Calculated properties

Formula & System & Method & Remark & Result \\
\hline
bare anatase TiO2(101) & ordered monolayer of the phosphonic acid C12H11O3P (R-PO(OH)2 → RPO3H* + H*, R = biphenyl-4-yl, H* on a surface anion), 5.17 molecules per nm², 2 per cell & optB88-vdW on rev-vdW-DF2 geometries & not checked against measurements; not every molecule is bonded to the surface; protons moved, so the layer isn't quite the equation's product & energy change per molecule on reaction of the gas with the uncoated surface (negative if energy is released) -2.35 eV \\
crystalline silicon (Fd-3m) with 2.3×10²⁰ cm⁻³ of indium impurities occupying 0.463% of the lattice sites & periodically repeated neutral dopants, lattice constants fixed at the undoped r2SCAN values, no SOC & LAK on r2SCAN geometries & not checked against measurements & M_rms·V_cell for dopant scattering of holes (q = 0.39 Å⁻¹, states 0.12 eV from Ev) 210 eV Å³ \\